Calculated properties

According to PBEsol, a neutral H interstitial (H(i)) in trigonal Bi2SrO6 in P-31m (27-atom cell, μi = μi(pure element)) has an energy of formation of -1.01 eV. At the r2SCAN+D3(BJ)-ATM level, a neutral Au vacancy in Cs4AuBr3 in Cmmm (32-atom cell, from the pure elements) shows an energy of formation of 0.71 eV. At the PBEsol level, a neutral Li interstitial (Li(i)) in tetragonal ordered ScP0.5As0.5 in P4/mmm (32-atom cell, μi = μi(pure element)) shows an energy of formation of 0.60 eV. At the r2SCAN level, a neutral Ti vacancy defect (Vac(Ti)) (next to 2 Al, 2 Mo and 8 Ti) in monoclinic Al3MoTi4 in Cm (32-atom cell, μi = μi(pure element)) shows an energy of formation of 2.65 eV. At the r2SCAN+D3(BJ)-ATM level, a neutral Sb vacancy defect (Vac(Sb)) (site 2 of 5) in rhombohedral Ga2In5As2Sb5 in R3m (42-atom cell, μi = μi(pure element)) (remark: doubtful: it includes the strain energy of another functional's geometry) shows an energy of formation of 2.93 eV. At the r2SCAN+SOC level, a neutral Rh-on-Y antisite defect (Rh(Y)) in hexagonal SnRh2Y in P63/mmc (32-atom cell, μi = μi(pure element)) (remark: doubtful: it includes the strain energy of another functional's geometry) shows an energy of formation of 2.93 eV. According to HSE06+D3(BJ), a neutral Te vacancy defect (Vac(Te)) (site 3 of 4) in trigonal NbTaZr2Te8 in P-3m1 (36-atom cell, μi = μi(pure element)) (remark: doubtful: it includes the strain energy of another functional's geometry) has an energy of formation of 3.19 eV. At the r2SCAN level, neutral interstitial O (O(i)) in trigonal Ba3OS2 in P-3m1 (24-atom cell, μi = μi(pure element)) shows an energy of formation of -1.02 eV. According to HSE06, a neutral Pt vacancy defect (Vac(Pt)) (11-fold site) in monoclinic SnPt4 in C2/c (30-atom cell, Pt-rich growth conditions) (remark: doubtful: it includes the strain energy of another functional's geometry) has an energy of formation of 1.29 eV. According to HSE06, a neutral Zn-on-Sc antisite defect (Zn(Sc)) in rhombohedral Ga2Zn2Pt2Sc in R-3m (28-atom cell, μi = μi(pure element)) (remark: doubtful: it includes the strain energy of another functional's geometry) has an energy of formation of 2.09 eV. At the MS1 level, neutral interstitial Al (Al(i)) in orthorhombic Al4CaSrO8 in Imm2 (42-atom cell, μi = μi(pure element)) (remark: doubtful: it includes the strain energy of another functional's geometry) shows an energy of formation of 4.30 eV. At the HSE06 level, a neutral O interstitial (O(i)) in rhombohedral Al3Pd3PtGe in R3 (32-atom cell, μi = μi(pure element)) (remark: doubtful: it includes the strain energy of another functional's geometry) shows an energy of formation of -0.79 eV. According to LDA, a neutral P-on-As antisite defect (P(As)) in a sheet of AsP5 (30-atom cell, As-rich growth conditions) (remark: doubtful: it includes the strain energy of another functional's geometry) has an energy of formation of -0.37 eV. According to r2SCAN, a neutral Y vacancy defect (Vac(Y)) (next to 2 As, 3 Bi and 1 Sb) in triclinic Y6As2SbBi3 in P-1 (36-atom cell, μi = μi(pure element)) has an energy of formation of 4.82 eV. At the PBEsol level, a neutral Al vacancy defect (Vac(Al)) in cubic Al3MnBa in Pm-3m (40-atom cell, μi = μi(pure element)) shows an energy of formation of 2.85 eV. At the r2SCAN level, a neutral Si vacancy defect (Vac(Si)) (next to 5 Pt, 2 Si and 1 Ti) in monoclinic Pt3TiSi3Ge in Pm (32-atom cell, μi = μi(pure element)) shows an energy of formation of 0.62 eV.